We ran PBEsol on HSE06 geometries on a boron-on-nitrogen antisite defect in c-BN (charge -1, spin 1/2, about C3v symmetry, nucleus: B with 4 N at 1.56 to 1.57 Å, 4.02 Å from the atom with the most spin, mean of 3 alike) and found that its isotropic ¹¹B hyperfine coupling constant is 9.17 MHz, its b(¹¹B) (A∥ = a + 2b) is 1.62 MHz, its ¹¹B nuclear quadrupole coupling eQV_zz/h is -0.09 MHz and its integrated spin magnetization in the atom's Voronoi volume is 0.012 electrons.